Calculated properties

formula; system; method; remark; result
bixbyite In₂O₃(111) fluorinated to 3.4 bridge-bonded F atoms nm⁻²; "surface O atom (bonded to 4 In; 1.8 Å below the surface's top heavy atom; one of 9 alike)"; r²SCAN ΔSCF on r²SCAN+rVV10 geometries; its lab check passed, but had no case like this; "oxygen 1s ionisation energy referred to the vacuum level and calibrated against one measured line 535.58 eV; O 1s relative binding energy (substrate line set to zero) 0.19 eV; ΔBE_initial(O 1s) vs. substrate peak 0.23 eV; final-state contribution to the O 1s core-level shift relative to the substrate peak -0.04 eV"
AlN (0001) face covered with adsorbed hydrogen; reaction GaCH3(g) + H* → GaH(CH3)* (insertion in a surface bond) at a surface Al atom, H on three top atoms in four, 1.00 nm² cell; RPBE//r²SCAN+rVV10; not checked against measurements; pre-reaction adsorption energy, negative when bound -2.06 eV
CH₃I* dissociation to CH₃* + I* at the (0001) surface of cobalt; -; r²SCAN+rVV10//rev-vdW-DF2; the same calculation in rev-vdW-DF2 missed its lab check; "activation barrier relative to the adsorbed reactant 0.25 eV; transition-state energy relative to the gas-phase reactant -0.82 eV"
an adlayer of atomic N on Ru(0001); 1.02 nm² cell; harmonic free energies on optB88-vdW//rev-vdW-DF2; rough, and ignores reactions; "equilibrium adsorbate coverage at 200 °C, p(N₂) = 10 Pa 3.9 per nm²; equilibrium adsorbate coverage at 300 °C, p(N₂) = 10 Pa 3.9 per nm²; equilibrium adsorbate coverage at 400 °C, p(N₂) = 10 Pa 3.9 per nm²"
OH-terminated amorphous Ta₂O₅ (4.7 OH nm⁻²); reaction O-H* + Ru(EtCp)(NC4H4) → O-Ru(EtCp)* + pyrrole (Ru(EtCp)(NC4H4) = (ethylcyclopentadienyl)(pyrrolyl)ruthenium), 1.27 nm² cell; rev-vdW-DF2//r²SCAN+rVV10; "r2SCAN+rVV10 missed its lab check on barriers; a lower path may exist; one patch of a glass that a learned potential made; the slab has a lower form"; "transition-state energy relative to the adsorbed state 1.14 eV; transition-state energy referenced to the reactants at infinite separation -0.63 eV"
cuprite Cu₂O; Cu-site As, in the growth that favours it most, with chemical potentials relative to the elements of -0.83 eV for As and 0 eV for Cu; r²SCAN with HSE06 band edges; not checked against measurements; "E_f(q = +1, EF = E_VBM) 1.39 eV; E_f(q = 0, EF = E_VBM) 2.29 eV; E_f(q = -1, EF = E_VBM) 3.33 eV; E_f(q = -2, EF = E_VBM) 5.28 eV; formation energy with the Fermi level at midgap 2.29 eV"
SiF(a) → F(a) + Si(a) on the TaSi₂(101̄2) surface terminated by Si; -; r²SCAN+rVV10//rev-vdW-DF2; "the same calculation in rev-vdW-DF2 missed its lab check; the surface itself rearranges; the barrier may be too low, as DFT didn't follow the whole path; a much lower path may exist"; activation barrier relative to the adsorbed reactant 1.46 eV
amorphous phase of In-Ga-Zn-O with 1:3:2 cation stoichiometry; "Zn atom (bonded to 4 O; 3.29 Å from the defect) at an O vacancy (charge 0; the missing O was bonded to 3 Ga; nearest metals Ga at 1.4 Å, Ga at 1.6 Å, Ga at 3.3 Å, Zn at 3.3 Å and Zn at 3.3 Å)"; HSE06 on r²SCAN geometries; "such values missed their lab check; a learned potential made the glass; the sign means little, as η is near 1"; QCC C_Q for Zn-67 24.6 MHz
sapphire (Al₂O₃); Al-site vanadium, charge -1, 3 unpaired electrons, no free-carrier scattering, 1e20 defects/cm³; HSE06 (partly with r²SCAN force constants) + T-matrix and Boltzmann transport; "the same calculation in r2SCAN missed its lab check on dopants that give free carriers; the defect's scattering is probably a little low; leaves out scattering by the defect's spin or reorientation"; "lattice thermal conductivity perpendicular to the c axis at 300 K 32.9 W m⁻¹ K⁻¹; c-axis lattice thermal conductivity κL at 300 K 33.9 W m⁻¹ K⁻¹"
Si; S–vacancy pair, net spin 1 μB at charge +1 and 0 μB at charge 0; HISS; "the spin is unsure; such values missed their lab check"; "ΔE_rel at q = +1, initial geometry q = 0 0.41 eV; S (q = +1, from the q = 0 geometry) 23; effective phonon energy ħΩ in charge state +1, along the +1/0 configuration coordinate 18 meV; ΔE_rel at q = 0, initial geometry q = +1 0.25 eV; S (q = 0, from the q = +1 geometry) 17; effective phonon energy ħΩ in charge state 0, along the +1/0 configuration coordinate 15 meV"
bare RuAl(110); "surface Ru atom (bonded to 6 Al and 4 Ru, and to W and Cl of the adsorbate; 0.2 Å above the adsorbate-free surface's top heavy atom; one of 2 alike) beside reacted WCl5 (split into Cl3W (on Al and Ru) and 2 × Cl (on Al and Ru)), coverage 1.00 per nm²"; r²SCAN ΔSCF on r²SCAN+rVV10 geometries; "its lab check passed, but had no case like this; its calibration, in a metal, may not carry over; other products may be lower"; Ru 3d5/2 binding energy (referenced to the Fermi level, calibrated to one measured line) 279.48 eV
reaction Cu(cod)* → Cu(cyclo[CH2CH2CHCHCH2CHCHCH])* + H* on Al-terminated θ-CuAl2(001); cod: 1,5-cyclooctadiene; harmonic transition-state theory on RPBE//rev-vdW-DF2; the barrier may be too low, as DFT didn't follow the whole path; "log10(kf/s⁻¹) at 200 °C 3.0; log10(kf/s⁻¹) at 300 °C 4.9; log10(kf/s⁻¹) at 400 °C 6.3; 300 °C reverse rate constant per site at unit coverages, log10(k/s⁻¹) 5.4"
pair of neutral Ar and Ni atoms in vacuum; lowest electronic state found, the interaction energy over the bare nuclei's repulsion; scalar-relativistic r²SCAN; not checked against measurements; "Coulomb screening function at an internuclear distance of 0.2 Å 0.262; Coulomb screening function at an internuclear distance of 0.25 Å 0.204; Coulomb screening function at an internuclear distance of 0.3 Å 0.158; Coulomb screening function at an internuclear distance of 0.35 Å 0.124; Coulomb screening function at an internuclear distance of 0.4 Å 0.0986; Coulomb screening function at an internuclear distance of 0.45 Å 0.0804"
the gas-phase reaction SiMe2(NMe2)2 + NH3 → SiMe2(NH2)(NMe2) + HNMe2; -; ωB97M(2)//PBE0-D3(BJ); not checked against measurements; molar enthalpy of reaction, Δ_rH_m, at 298 K 4.1 kJ/mol
Cl at the bcc Mo Σ17 (530)[001] symmetric tilt grain boundary; one solute atom per 0.87 nm²; GGA-PBEsol; only its sign in r2SCAN was checked against measurements; change in Griffith work of interfacial separation per solute atom (Rice-Wang, negative if embrittling), solute kept at the site where cleavage finds it -3.84 eV
Sc-doped wurtzite GaN with Sc on 20.8% of cation sites; stress-free, one quasi-random Ga38Sc10N48 cell; DFT-LDA; the same calculation in r2SCAN+rVV10 missed its lab check; "in-plane optical dielectric constant (perpendicular to c) 5.99; optical dielectric constant along the c-axis 6.15"
Si–O bond cleavage in Si(CH₃)₃-OSi(OH)₃ (silylated oxide or low-k film cluster model) by H₂F₃⁻ in aqueous solution; 3 further explicit waters, etchant at 1 mol/L, an alternative to the lowest path found, associative path; r²SCAN-D4/SMD//B3LYP-D4; this method missed its lab check; Δ‡G at 25 °C (greatest increase from the reactants or any preceding local minimum) 81.4 kJ/mol
InP; In-site Cu, charge -2, no free-carrier scattering, 1e20 defects/cm³; r²SCAN + T-matrix and Boltzmann transport; "this method missed its lab check on dopants that give free carriers; the defect's scattering is probably a little low; the change in the bonds probably reaches beyond the atoms calculated"; "mode-averaged phonon-defect scattering rate at 0.5 THz with only the interatomic force constants (IFCs) perturbed 0.0095 ns⁻¹; mode-averaged phonon-defect scattering rate at 1 THz with only the interatomic force constants (IFCs) perturbed 0.31 ns⁻¹; mode-averaged phonon-defect scattering rate at 1.5 THz with only the interatomic force constants (IFCs) perturbed 2.8 ns⁻¹; mode-averaged phonon-defect scattering rate at 2 THz with only the interatomic force constants (IFCs) perturbed 20 ns⁻¹; mode-averaged phonon-defect scattering rate at 3 THz with only the interatomic force constants (IFCs) perturbed 27 ns⁻¹"
reaction [Cr(H₂O)₆]³⁺ + CH₂N₅⁻ ⇌ [Cr(CH₃N₅)(OH)(H₂O)₄]²⁺ + H₂O in aqueous solution; ligand, in any protonation state: 5-aminotetrazolate; PBE0-D3(BJ)/SMD//B3LYP-D4 with 12 explicit outer waters; "the same calculation in ωB97M-V/SMD missed its lab check; the method's mean absolute error on like measurements is 2.2 log units"; log₁₀ K_bind (25 °C) 5.3
N dangling bond (backed by two Si) near the interface of Si₂N₂O on Si(001); 0.9 Å into the amorphous Si2N2O from interface 1, total charge +1, reaction: N-H + H in a bond of the channel → bare N + H2; r²SCAN; "one path at one site in one model; a route with other bond changes is lower; an end point may not be fully relaxed; more than one step, with one saddle converged; not checked against measurements"; "Ea,fwd 1.77 eV; back-reaction barrier, Eb,rev 1.23 eV"
polar orthorhombic (Pca21) Hf0.5Zr0.5O2 with Co on 3.12% of the cation sites and compensating vacancies on 1.56% of the O sites; stress-free, one quasi-random Zr16Hf15CoO63 cell, single domain, axis 1 the long one and 3 along the polarization as counted from fluorite; HSE; not checked against measurements; "33 component of the piezoelectric stress tensor e -1.20 C/m2; 31 component of the piezoelectric stress tensor e -1.79 C/m2; 32 component of the piezoelectric stress tensor e -1.57 C/m2; 15 component of the piezoelectric stress tensor e -0.30 C/m2; 24 component of the piezoelectric stress tensor e 0.56 C/m2"
initially bare m-HfO₂(1̄11) after substitution of 0.8 O/nm² by 2 Br per O removed; 1.31 nm² cell; r²SCAN+rVV10; from a provisional projection; "⟨ICOHP⟩ of intact Hf–O back bonds, before modification, surface Hf sites taking up 1 added Br -4.36 eV; mean ICOHP of the intact Hf–O back bonds after modification, for surface Hf bonded to 1 added Br -4.44 eV"
the aqueous equilibrium [CrO2(OH)2] + H2O2 ⇌ [CrO2(O2)(H2O)] + H2O; ligand, in any protonation state: peroxide; ωB97M-V/SMD//B3LYP-D4 with no outer waters; not checked against measurements, and ωB97M-V/SMD's mean absolute error on binding constants is 8.1 log units; "log_10 K (25 °C) 2.4; ΔrG° at 25 °C -14.0 kJ/mol"
Si–O bond cleavage in Si(OH)₃-OPO(OH)₂ (a cluster model of phosphosilicate glass) by HF₂⁻ in aqueous solution; 3 further explicit waters, etchant at 1 mol/L, associative path; r²SCAN-D4/SMD//B3LYP-D4; this method missed its lab check; "Δ‡G at 25 °C (greatest increase from the reactants or any preceding local minimum) 33.3 kJ/mol; log10 of the pseudo-first-order Eyring rate constant per bond in s⁻¹ at 25 °C and 1 mol/L etchant 7.0"
rutile TiO2; (001) film at +0.5% biaxial strain, space group I212121, the ideal rutile cell's axes a ≤ b; GGA-PBEsol; "not checked against measurements; its symmetry isn't settled"; "a-axis lattice constant 4.616 Å; lattice constant b 4.616 Å; c 2.931 Å; Vf.u. 31.23 Å^3"
interfacial Si dangling bond (C₃ back-bonds) at nitrided SiO₂ on polar 4H-SiC; 0.7 Å into the 4H-SiC from interface 1, the Si face, (0001), of 4H-SiC against nitrided SiO2; HSE; "one site in one model; this method missed its lab check"; a_iso (29Si, atom with the most spin, q = 0) -592.8 MHz
the reaction OC(O)C(O)CC(O)O* → OC(O)CC(O)CO* + O* on Cu(111); -; r²SCAN+rVV10//rev-vdW-DF2; "the same calculation in rev-vdW-DF2 missed its lab check; a lower path, on which other bonds change too, may exist"; activation barrier relative to the adsorbed reactant 1.40 eV
MgO; oxygen–magnesium divacancy, charge 0, atom: Mg with 5 O at 1.96 to 2.06 Å, 2.3 Å from the defect; r²SCAN ΔSCF; "such values missed their lab check, which had only other elements; the frozen core may make Mg's shifts 10 to 20% too large"; "Mg 2p core-level shift relative to the perfect crystal 0.47 eV; initial-state component of the magnesium 2p XPS chemical shift, referenced to the defect-free host 0.51 eV; screening contribution to the Mg 2p binding-energy shift with respect to the pristine crystal -0.04 eV"
gaseous AlCl3(NCMe)⁺; doublet, cation of: (acetonitrile)trichloroaluminium; ωB97X-D3(BJ); -; "Hirshfeld partial charge on aluminum 0.53 e; least positive Hirshfeld partial charge among the chlorine atoms -0.13 e; most positive Cl net atomic charge by Hirshfeld partitioning 0.07 e; Hirshfeld charge on the acetonitrile ligand 0.45 e; unpaired spin population on aluminum from Hirshfeld analysis 0.01; minimum Hirshfeld atomic spin population ρs(Cl) 0.00"
gaseous B(vinyl); name: vinylboron; ωB97M-V without VV10//ωB97X-D3(BJ); not checked against measurements; mean electronic polarisability at zero frequency 6.91 Å^3
hafnium-alloyed rutile TiO₂ containing 1 Hf in place of Ti per 8 formula units; (110) film clamped to the lattice of RuO2, space group P1, the ideal rutile cell's axes a ≤ b; DFT-LDA; "the same calculation in PBEsol on the r2SCAN+rVV10 structure missed its lab check; for one orientation of the dopants"; "aa component of the electronic dielectric tensor 7.31; electronic dielectric constant ε∞ along b 7.30; c-axis electronic dielectric constant 8.25"
amorphous In-Ga-Zn oxide (In:Ga:Zn = 1:1:2); "Zn atom (neighbours O at 1.92, 2.00 and 2.06 Å; H at 1.65 Å; nearest metal Zn at 2.81 Å; 1.65 Å from the defect) at an O vacancy holding one H (charge +1; as H on metal; the missing O was bonded to 1 In and 2 Zn; nearest metals Zn at 1.8 Å, In at 2.0 Å, Zn at 2.8 Å, Zn at 2.9 Å and Zn at 3.0 Å)"; r²SCAN; "such values missed their lab check; a learned potential made the glass"; "QCC C_Q for Zn-67 -21.1 MHz; EFG asymmetry parameter η 0.25"